| crystal | symmetry | theory | remark | result |
|---|---|---|---|---|
| Ca4CuP3 | P63/mmc | r2SCAN + spin-orbit coupling | - | spin-orbit-induced spin splitting in the valence band 0.00 meV; α (VB spin splitting) 0.00 eV Å; spin-splitting energy ΔE (CB) 0.00 meV; spin-splitting strength α in the conduction band 0.00 eV Å |
| ScPdAgZn | F-43m | DFT (r2SCAN) | - | 3d orbital population per Zn atom (occupied states) 10; band center ε_3d − E$_F$ of occupied Zn states -7.32 eV |
| Ca$_2$Mn$_2$Si$_4$O$_{11}$(OH)$_4$·2H$_2$O | C2, No. 5 | r2SCAN+U | - | elastic modulus c$_{11}$ 128 GPa; elastic modulus c$_{12}$ 51.3 GPa; elastic modulus c$_{13}$ 57.9 GPa; elastic modulus c$_{22}$ 130 GPa; elastic modulus c$_{23}$ 42.7 GPa; elastic modulus c$_{33}$ 184 GPa |
| NbCoRuZn | F-43m | DFT (r2SCAN) | - | electronic density of states at the Fermi level N(E$_F$) 0.20 per eV per atom |
| LuScO$_3$ | P6$_3$/mmc, No. 194 | hybrid DFT (HSE06) | - | calculated smallest direct gap 4.81 eV; calculated SOC-corrected band gap 4.77 eV; calculated spin-orbit-corrected direct band-gap energy 4.79 eV |
| In15SnO24 | R-3 | DFT (r2SCAN) | metallic, and in good metals electrons carry most of the heat | ratio of bulk to shear moduli (K/G) 2.65; longitudinal sound velocity v$_L$ 5.97 km/s; shear wave velocity 2.99 km/s; average elastic wave velocity v$_m$ 3.35 km/s; θ$_D$ 422 K; κ$_{min}$ 1.2 W/m-K |
| CsTlBeBr$_4$ | P2$_1$/m, No. 11 | r2SCAN+rVV10 | - | hole effective mass at 4° from the a axis 0.55 mₑ; hole effective mass at 4° from the c* axis 4.5 mₑ; effective mass of holes in the b direction 6.1 mₑ |
| K$_6$OTe$_2$ | P-3m1, No. 164 | r2SCAN+rVV10 | - | mean Bader basin volume V$_{Bader}$ of K 23.2 Å^3; mean Bader basin volume V$_{Bader}$ of O 22.0 Å^3; mean Bader basin volume V$_{Bader}$ of Te 62.0 Å^3 |